First-principles data

## regular Hf atom (as a self-trapping site) near the interface of amorphous HfO2 on amorphous SiO2, 1.7 Å into the amorphous HfO2 from interface 1, at a site bonded to 6 O, Fermi level at the VBM of amorphous HfO2
HISS results
remark: one site in one model; not checked against measurements
formation energy relative to the as-built neutral site at charge 0: 0.00 eV
formation energy relative to the as-built neutral site at charge -1: 5.77 eV
formation energy relative to the as-built neutral site at charge -2: 12.07 eV